scandium nickel carbide (Sc3NiC4) (space group Immm, orthorhombic), (100) face, 8.5 Å thick film / MS-B86bl (remark: doubtful: it includes the strain energy of another functional's geometry) / E_surf 2.11 J m-2
titanium platinum oxide (TiPtO4) (space group I41md, tetragonal), (110) face, 13.8 Å thick film / PBEsol / E_surf 1.49 J m-2
intermetallic WMo (111) surface (space group Fd-3m, cubic), 14.5 Å thick film / PET-MAD-S 1.6 (machine-learned potential) / E_surf 3.69 J m-2
intermetallic Ag5Cu (010) surface (space group Amm2, orthorhombic), 8.4 Å thick film / vdW-DF2 (remark: doubtful: it includes the strain energy of another functional's geometry) / E_surf 0.61 J m-2
vanadium cobalt nickel silicide (VCo2NiSi5) (space group P3m1, trigonal), (11-20) face, 7.5 Å thick film / SevenNet-0 (machine-learned potential) / E_surf 1.42 J m-2
Ti3C2O (010) surface (space group C2/m, monoclinic), 4.5 Å thick film / PBEsol / E_surf 2.79 J m-2
TmVO4 (space group I41/amd), (100) surface, 3.5 Å film / PBEsol+SOC / E_surf 0.62 J m-2
Mg3S2Se (100) surface (space group Immm, orthorhombic), 5.6 Å thick film / MS-PBEl / E_surf 0.97 J m-2
intermetallic Sc2Hf2Co3 (0001) surface (space group R-3m, rhombohedral), 14.0 Å thick film / HSE06 (remark: doubtful: it includes the strain energy of another functional's geometry) / E_surf 1.63 J m-2
monoclinic sodium antimony disulfide (001) surface (space group C2/c, monoclinic), 8.5 Å thick film / LDA (remark: doubtful: it includes the strain energy of another functional's geometry) / E_surf 0.32 J m-2
tantalum titanium carbide (TaTi4C5) (space group I4/m, tetragonal), (001) face, 8.7 Å thick film / PBEsol / E_surf 1.89 J m-2
Sc2Te3 (scandium(III) telluride) (space group C2/m, monoclinic), (010) face, 18.2 Å thick film / PET-MAD-S 1.6 (machine-learned potential) / E_surf 0.36 J m-2
LaRhAsF (101) surface (space group P4/nmm, tetragonal), 10.9 Å thick film / AM05 (remark: doubtful: it includes the strain energy of another functional's geometry) / E_surf 0.99 J m-2
KSbF6 (potassium hexafluoroantimonate) (space group Fm-3m, cubic), (001) face, 4.5 Å thick film / r2SCAN (remark: doubtful: it includes the strain energy of another functional's geometry) / E_surf 0.09 J m-2
intermetallic PtAg5 (110) surface (space group P4/mmm, tetragonal), 6.0 Å thick film / MACE-MPA-0 (machine-learned potential) / E_surf 0.95 J m-2
Ti3Al (trititanium aluminide) (space group I4/mmm, tetragonal), (100) face, 3.9 Å thick film / LDA (remark: doubtful: it includes the strain energy of another functional's geometry) / E_surf 1.96 J m-2
Sc5PtNi4 (space group P4/mmm), (110) surface, 8.9 Å film / WC (remark: doubtful: it includes the strain energy of another functional's geometry) / E_surf 1.56 J m-2
Sc3RhAl3Sn2 (space group P-62m), (10-10) surface, 18.0 Å film / SevenNet-0 (machine-learned potential) / E_surf 0.98 J m-2
intermetallic Ru3PtAl4 (11-20) surface (space group R-3m, rhombohedral), 8.4 Å thick film / HSE06 (remark: doubtful: it includes the strain energy of another functional's geometry) / E_surf 2.52 J m-2
Pd3Ag4 (space group Immm), (100) surface, 5.6 Å film / HSE06 (remark: doubtful: it includes the strain energy of another functional's geometry) / E_surf 1.17 J m-2
Ru2PtNiAl4 (space group P4/mmm), (110) surface, 8.5 Å film / vdW-DF3-opt1 (remark: doubtful: it includes the strain energy of another functional's geometry) / E_surf 2.09 J m-2
ScTe (scandium monotelluride) (space group P63/mmc, hexagonal), (11-20) face, 8.1 Å thick film / HISS (remark: doubtful: it includes the strain energy of another functional's geometry) / E_surf 0.69 J m-2
intermetallic Au4CuGa (010) surface (space group Cmmm, orthorhombic), 10.9 Å thick film / PBEsol / E_surf 0.99 J m-2
intermetallic MoRu6Al5 (001) surface (space group Immm, orthorhombic), 19.0 Å thick film / LDA (remark: doubtful: it includes the strain energy of another functional's geometry) / E_surf 2.67 J m-2